Task: estimate the optB88-vdW//rev-vdW-DF2 result for the surface reaction SiH(CH<sub>3</sub>)<sub>3</sub>_ads → SiH(CH<sub>3</sub>)<sub>2</sub>_ads + CH<sub>3</sub>_ads on Ru(0001) with a Si precoverage of 11.8 × 10¹⁴ atoms/cm² (A = 1.02 nm²) (remark: the same calculation in rev-vdW-DF2 missed its lab check on clean surfaces' barriers; the barrier may be too high, as the path starts above the reactants' lowest state; counts from the reactant's rearranged layer; the top may be too high, as its layer is in a higher form than the reactant's).
Answer: apparent activation energy relative to the gas-phase reactant 0.94 eV